Computed values

Crystal; Space group; System; Theory; Remark; Result
quaternary Heusler MnCoNiSn; F-43m; +0.5% biaxial strain in the (001) plane; MACE-MPA-0 (machine-learned potential); -; volume 13.8 Å³/atom
spinel CdAl2O4; Fd-3m; -; DSH; -; calculated band gap 5.99 eV
Zn2Ge2P2SbAs; P1; +2.4% biaxial strain in the (001) plane; MACE-MPA-0+D3(BJ) (machine-learned potential); without LO-TO splitting; highest phonon wavenumber at q = 0 (without LO–TO splitting) 345 cm-1
orthorhombic zinc cadmium telluride ZnCd2Te3; #36; -; r2SCAN; -; average bond length from Cd to its 4 closest atoms 2.839 Å
Li2TaBiO6; R3; -; LDA; without LO-TO splitting; highest phonon wavenumber at q = 0 (without LO–TO splitting) 773 cm-1
cubic magnesium fluorotitanate (MgTiF6); #225; -; PBEsol; doubtful; hole effective mass (harmonic mean over directions) 3.067 m_0
orthorhombic cobalt arsenide Co5As; #65; -; r2SCAN; doubtful: it relaxed to a cell whose proportions differ from the given one's by over 8%; bulk modulus B 129 GPa
monoclinic AlGaO2P2Zn2; #7; -; MACE-MPA-0 (machine-learned potential); -; "Voigt–Reuss–Hill shear modulus 35.94 GPa; Young's modulus (Voigt–Reuss–Hill average) 96.02 GPa; highest phonon frequency at q = 0 for the cell used in the calculation 592.0 cm-1; excess enthalpy over a mechanical mixture of Pca21 ZnGaPO and Pca21 ZnAlPO 1.653 meV/atom; isotropic Poisson ratio (VRH) 0.336; speed of sound (longitudinal, polycrystalline) 5.872 km/s"
tetragonal intermetallic Mg5PdGa; #123; -; PBEsol; -; average DOS within approximately ±0.2 eV of the Fermi level 0.326 states/eV per atom
orthorhombic As3SSc3Y; #38; -; LDA; doubtful: it includes the strain energy of another functional's geometry; excess enthalpy over a mechanical mixture of Cmmm Sc4As3S and Cmmm Y4As3S 11.30 meV/atom
monoclinic aurous iodide (AuI); #12; -; WC; -; calculated smallest direct gap 1.371 eV
trigonal Ge2S2SnTe; #156; -; r2SCAN+SOC; -; volume 25.1 Å³/atom
trigonal Pb4S3SeTe4; #156; -; BEEF-vdW; doubtful: it relaxed to a cell whose proportions differ from the given one's by over 8%; volume 33.4 Å³/atom
monoclinic intermetallic Pb7Sn3; #12; +2% (001) biaxial strain; HSE06; doubtful; strain energy Es 6.071 meV/atom
orthorhombic intermetallic SrCaPt2Ga; #44; -; r2SCAN; -; volume 22.4 Å³/atom
rhombohedral ordered AlAs0.2Sb0.8; #160; 6 GPa; r2SCAN; -; volume 25.8 Å³/atom